First-principles data

crystal, space group, case, functional, remark, result
α-Al₂O₃, R3̄c, "substitutional Co on the Al site (Co_Al), charge 0, atom: O with 3 Al at 1.86 to 1.98 Å and 1 Co at 1.93 Å, 1.9 Å from the defect", HSE06 ΔSCF on r2SCAN geometries, such values missed their lab check, core-level O 1s binding-energy shift (relative to the perfect crystal) 0.08 eV
clean (100) facet of the cubic polymorph of TaN (distorted structure), -, "O atom (bonded to H and O; donating an H bond to N) of intact adsorbed H2O2, surface concentration Γ = 0.65 nm⁻²", r2SCAN ΔSCF on r2SCAN+rVV10 geometries, "not checked against measurements; the thin slab distorts; the surface is metastable, as it has a lower form; the slab is probably too thin, so it may be 0.4 eV off; at best metastable, as a reacted form is lower", "core-level O 1s binding-energy shift (relative to O bonded to H and O in gaseous H2O2, after adding the adsorbate-free surface's work function) -5.67 eV; initial-state part of the O 1s shift (relative to O bonded to H and O in gaseous H2O2, after adding the adsorbate-free surface's work function) 0.09 eV; final-state (screening) part of the O 1s shift (relative to O bonded to H and O in gaseous H2O2, after adding the adsorbate-free surface's work function) -5.76 eV"
glassy InGaZnO₄, -, "O atom (neighbours Zn at 1.89 Å (which has 4 O), In at 2.14 Å (6 O), Zn at 2.20 Å (5 O), In at 2.21 Å (6 O)), defect-free, melt-quenched sample 3", LAK ΔSCF on r2SCAN geometries, not checked against measurements; a learned potential made the glass, core-level O 1s binding-energy shift (relative to its element's mean in the defect-free film) -0.70 eV
SiO2 on Si(001) (model 2), -, "O atom (bonded to 2 Si at 1.61 to 1.66 Å with an angle of 148°; 3.4 Å from the defect's centre; 1.3 Å into the amorphous SiO2 from the interface) at a Si dangling bond (backed by three Si, a model of the Pb1 centre) (charge -1; 0.9 Å into the Si from the interface) in a stack", PBEsol ΔSCF on HSE06 geometries, atoms' shifts narrowly missed their lab check; one small model of the interface, core-level O 1s binding-energy shift (relative to the mean line inside the amorphous SiO2 without the defect) -0.96 eV; initial-state part of the O 1s shift (relative to the mean line inside the amorphous SiO2 without the defect) -0.38 eV; final-state (screening) part of the O 1s shift (relative to the mean line inside the amorphous SiO2 without the defect) -0.58 eV